Calculated properties

Calculations on a (001)-oriented surface of N5Zr4 in I4/m with r²SCAN yield an E_surf of 1.26 J/m2.